First-principles data

## Sc₃Sn₄Si (space group P6̄)
OFR2 results
remark: doubtful: it includes the strain energy of another functional's geometry
enthalpy of mixing ΔH_mix from the P6̄2m end members Sc₃Si₅ and Sc₃Sn₅: 21.67 meV atom⁻¹